First-principles data

DD-PBE0 on HSE06 geometries predicts that a defect pair of Si-site Al and H at an interstitial site (Al(Si)–H(i)) in alpha-quartz SiO2 (charge +1, spin 1/2, about C1 symmetry, nucleus: O with 1 Si at 1.67 Å and 1 Al at 1.76 Å, with the most spin) (remark: HSE06, which gave the structure, may spread the hole too far) has an isotropic hyperfine interaction with the oxygen-17 nucleus of -58.3 MHz, a ¹⁷O anisotropic HFCC A_aniso (A∥ = A_iso + 2A_aniso) of -120 MHz, an oxygen-17 quadrupole coupling constant (QCC) of -13.1 MHz and a net spin within the atom's Voronoi cell of 0.776 electrons.